Calculated properties

Crystal, Symmetry, System, Theory, Remark, Result
bixbyite In2O3, -, "vanadium substituting for In, charge 0, spin 1, on the In site with 6 O at a mean 2.19 Å, about C2 symmetry, nucleus: V with 6 O at 2.02 to 2.15 Å, part of the defect and with the most spin", DD-PBE0 on HSE06 geometries, -, N↑ − N↓ in the atom's Voronoi cell 1.889 electrons
"Pca2₁ HfO2 with 6.25% Sc on cation sites, compensated by vacancies on 1.56% of O sites", -, "(001)-oriented film at -2% epitaxial strain, biaxial, one Hf30Sc2O63 special quasirandom structure, uniform switching through the Pbcm phase, oxygen ions passing through the cation planes", r²SCAN+rVV10, this method missed its lab check; real films switch at far lower fields, "theoretical intrinsic coercivity from the steepest slope of the polarization-reversal path, forward 21.3 MV/cm; homogeneous-switching coercive field from the path's steepest slope, backward 22.0 MV/cm"
wurtzite Ga0.67Sc0.33N(0001) film sandwiched between Si-terminated CoSi2(111) electrodes under short-circuit conditions, -, "8 cation planes thick, ordered alloy (minority cations in zigzag chains), epitaxially strained fluorite-structure CoSi2, ideally abrupt interfaces, single polar domain", r²SCAN+rVV10, this method missed its lab check; includes any change in the interface's bonding, n-type SBH difference between polarization states (away from minus toward the electrode) -0.66 eV; λ_eff of the electrode/film interface -0.025 Å
amorphous indium-zinc oxide (1:3 In:Zn), -, "O atom (bonded to 1 In and 3 Zn; 3.91 Å from the defect) at interstitial H (charge -1; as H on metal; nearest metals Zn at 1.6 Å, Zn at 2.4 Å, Zn at 2.4 Å, Zn at 2.7 Å and Zn at 3.2 Å)", r²SCAN, such values missed their lab check; a learned potential made the glass; usually not the lowest form at this charge; includes a lasting rearrangement of the glass, oxygen-17 quadrupolar coupling C_Q -2.69 MHz; quadrupolar asymmetry parameter η_Q 0.59
rutile SnO2, P42/mnm, "complex of Ta substituting for Sn and Zn substituting for Sn, charge-state-specific ground-state geometry", HSE06, the supercell may bias an open shell's anisotropy; not checked against measurements, "minimum principal component of the elastic dipole tensor for q = 0 (positive = expansive) -5.3 eV; intermediate principal elastic dipole component, charge 0 (sign convention: positive = expansive) -2.5 eV; maximum eigenvalue of the elastic dipole tensor P_ij for q = 0 (positive = expansive) 7.5 eV"
reaction Al(iPr-amd)(C2H5)2* → Al(C2H5)2* + iPr-amd* on Al/Cu-terminated θ-CuAl2(101), -, "iPr-amd: N,N'-diisopropylacetamidinate", optB88-vdW//rev-vdW-DF2, the same calculation in rev-vdW-DF2 missed its lab check, "reaction barrier measured from the adsorbed reactant 0.16 eV; apparent activation barrier, referenced to the gas-phase reactant -1.08 eV"
hexagonal Ti, P63/mmc, "freestanding [10-10]-oriented nanowire, 0.59 nm in diameter,, 8-atom repeat unit", PBEsol on rescaled r²SCAN geometries, partly reconstructed from the ideal cut, Fermi-level DOS per atom 1.23 states/(eV atom)
SiFI* → SiI* + F* on Co/Si-terminated CoSi2(110), -, -, optB88-vdW//rev-vdW-DF2, not checked against measurements, "surface reaction energy ΔE, each adsorbate in its own cell -0.03 eV"
(001) silicon with HfO2 over a nitrogen-containing SiO2 interlayer, -, Hf atom (bonded to 7 O at 2.04 to 2.37 Å; 5.3 Å into the amorphous HfO2 from the SiO2/HfO2 interface nearest the channel's lower face) in a stack, PBEsol ΔSCF on HSE06 geometries, atoms' shifts narrowly missed their lab check; one small model of the interface; a final state kept from drawing electrons into an empty level; the frozen core made Hf's shifts 21% too large in test molecules, Hf 4f CLS vs. mean BE inside a-HfO2 0.27 eV; initial-state component of the hafnium 4f chemical shift from the mean peak position inside the amorphous HfO2 0.31 eV; Hf 4f binding-energy shift due to final-state effects (reference: average line inside the amorphous HfO2 film) -0.04 eV
triclinic Ge4Se3S, P-1, "Ru interstitial defect, ordered alloy", HSE06, a lower state may be missing; a charge may not be stable; this method missed its lab check on levels, free-to-bound emission linewidth at room temperature (electron capture in charge state +1) 0.29 eV
amorphous gallium-zinc oxide (5:1 Ga:Zn), -, "Ga atom (with a share of the trapped electrons; neighbours O at 1.90, 1.94 and 1.95 Å; H at 2.07 Å; nearest metal Ga at 2.57 Å; 1.61 Å from the defect) at an O vacancy holding one H (charge -1; as H on metal; the missing O was bonded to 3 Ga; nearest metals Ga at 1.6 Å, Ga at 1.7 Å, Ga at 2.2 Å, Ga at 3.2 Å and Ga at 3.3 Å)", HSE06 on r²SCAN geometries, such values missed their lab check; a learned potential made the glass; metals trap two of the electrons, ⁷¹Ga quadrupole coupling C_Q (eQV_zz/h) -21.9 MHz; quadrupolar asymmetry parameter η_Q 0.80
amorphous indium-gallium oxide (1:2 In:Ga), -, "In atom (with a share of the trapped electrons; neighbours O at 2.13, 2.24, 2.27 and 2.44 Å; nearest metal In at 2.94 Å; 1.9 Å from the defect) at an O vacancy holding one H (charge -1; as H on metal; the missing O was bonded to 2 In and 1 Ga; nearest metals In at 1.9 Å, In at 1.9 Å, Ga at 1.9 Å, In at 3.3 Å and Ga at 3.5 Å)", HSE06 on r²SCAN geometries, "such values missed their lab check, which had only other elements; a learned potential made the glass; metals trap two of the electrons, and in HSE06 such forms are almost never as stable as charge +1", ¹¹⁵In quadrupole coupling C_Q (eQV_zz/h) -377 MHz; quadrupolar asymmetry parameter η_Q 0.29